Computed values

* triclinic ordered CsSbTe$_{0.5}$S$_{1.5}$ in No. 2: r²SCAN+rVV10 density ρ 4.43 g cm⁻³, E$_{compound}$ − E$_{competing}$ phases 16 meV/atom, cohesive energy 3.18 eV atom⁻¹
* rhombohedral Pd$_{12}$Ag$_6$Tl(0001) slab in No. 148: r2SCAN surface energy per unit area 1.24 J m-2
* tetragonal Ca$_3$Ga$_2$ in No. 136: r2SCAN density ρ 3.18 g cm⁻³, E$_{compound}$ − E$_{competing}$ phases 43 meV/atom, cohesive energy 2.81 eV atom⁻¹, DOS(E$_F$) 0.56 per eV per atom
* monoclinic NaNi$_2$CoO$_6$ in No. 10: r²SCAN+U+rVV10 K$_0$ 73 GPa
* tetragonal LaTh in No. 123: r2SCAN net spin moment 0.00 μB/atom
* chalcopyrite BeGeAs$_2$: the study of doping limits (r²SCAN, against HSE06's band edges) p-type doping limit relative to the valence band maximum -0.46 eV, n-type Fermi-level limit below E$_C$ 0.14 eV
* wurtzite beryllium telluride in No. 186: r²SCAN+rVV10 density ρ 5.06 g cm⁻³, E$_{compound}$ − E$_{competing}$ phases 7 meV/atom, cohesive energy 3.65 eV atom⁻¹ [observed: BeTe (F-43m): cohesive energy 661 kJ/mol, or 3.43 eV per atom (heats of formation); BeTe (zincblende, F-43m): density 5.09 g/cm³ (calculated density)]
* HfNTe in C2/c: HSEsol atomic volume 20.8 Å^3/atom
* tetragonal CsCaPO$_4$ (cesium calcium phosphate) in No. 82: HSE06 calculated direct gap E$_g$^dir 5.87 eV
* Rb2LiAlAs2 in Pmmn: HSE06+D3 calculated direct gap E$_g$^dir 1.05 eV, calculated band gap with SOC 1.04 eV, density ρ 3.59 g cm⁻³, E$_{compound}$ − E$_{competing}$ phases 178 meV/atom
* cubic CsSrBr3 in Pm-3m: HSE06 calculated direct gap E$_g$^dir 5.66 eV
* monoclinic CdGe(SO$_4$)$_2$ in No. 12: HSE06 calculated band gap 4.86 eV
* orthorhombic Sr$_3$MgHfN$_4$ in No. 52: HSE06 calculated direct gap E$_g$^dir 2.60 eV, calculated band gap with SOC 2.60 eV
* trigonal Ca$_2$Ta$_4$C$_5$ in No. 164, point defect He$_{\mathrm{i}}$: r2SCAN change in total magnetic moment of the cell on adding one He atom 0.00 μB
* orthorhombic MnPd$_2$(013) slab in No. 62: PET-MAD, on structures that it relaxed and DFT didn't (remark: on (013), with the saddle 1.28 eV below the gas) E$_a$(CO$_2$(g) dissociative adsorption, MLIP//MLIP) 0.00 eV
* hexagonal LiMnP$_3$O$_9$ in No. 188: r²SCAN+U atomic volume 12.2 Å^3/atom